Simulation summary

Task: estimate the r²SCAN result for Li2Ga2TiGeO8 in P222_1, #17.
Answer: E_f -2.4 eV per atom